First-principles data

compound	space group	theory	polycrystalline transverse sound velocity [km/s]	ΘD (elastic) [K]
Cu4Zn2Sn2SeS7	Pm, No. 6	PET-MAD-S 1.6+D3(BJ) (machine-learned potential)	2.407	296.6
Li2Al2Te3Se	C2, No. 5	PET-OMAD-S (machine-learned potential)	1.824	200.9
Co2Ni3Ag	P4/mmm	PBEsol	2.984	440.5
LiVSe3	Cm, No. 8	BEEF-vdW	1.324	145.3
Co4HfZrGe4	Cmmm, No. 65	PET-OMat-S (machine-learned potential)	2.742	373.5
RbCsI2O6	Pm, No. 6	PBEsol	1.781	220.8
Zn3Si2GeP6	C2, No. 5	PET-MAD-S 1.6+D3(BJ) (machine-learned potential)	3.705	459.1
Cs4BiSb3N4	Cm	PET-OMAD-S (machine-learned potential)	0.911	89.89
Nb2CoPd3	C2, No. 5	PET-OMat-S (machine-learned potential)	2.451	329.6
Co10SiGe	C2/m, No. 12	MACE-MPA-0 (machine-learned potential)	3.182	476.2
MgYCuAsP	Cm, No. 8	MACE-MPA-0 (machine-learned potential)	2.874	349.9
Ag2GaBSSe3	P1, No. 1	PET-OMat-S (machine-learned potential)	1.846	221.7
Hg3PbS4	P-43m, No. 215	PBEsol	1.000	112.2
CdHg5Se2Te4	C2	PBEsol	1.356	142.5
Na2LiI3Br6	C2/m, No. 12	PET-OMat-S (machine-learned potential)	0.926	93.40
Ag2HgSiS4	Pmn2_1, No. 31	PBEsol	1.792	216.1
Mg4CdZnO6	P2/m, No. 10	PBEsol	4.081	626.6
Sb2SiO5	Cmc2_1, No. 36	PBEsol	2.737	381.9
CsHI2	C2/c, No. 15	rVV10	0.815	77.37
SrGa2Se2Te2	Cccm, No. 66	HISS	1.831	194.1
VRuPtPd	Pmmm	PBEsol	3.244	448.4
Nb6Cu3Ag	Amm2, No. 38	PET-OMat-S (machine-learned potential)	2.469	324.2
Cu2AlGaTe4	I-4, No. 82	PET-OMAD-S (machine-learned potential)	1.966	218.7
La2W4Pb2SiGeC2	I4mm, No. 107	PBEsol	2.635	331.2